thiophene adsorbed on bare Rh(111), intact molecule, surface coverage 1.01 nm^-2 by rev-vdW-DF2 (remark: at best metastable, as a reacted form is lower in r2SCAN+rVV10) => shortest interfacial S-Rh bond, adsorbate S to substrate Rh 2.28 Å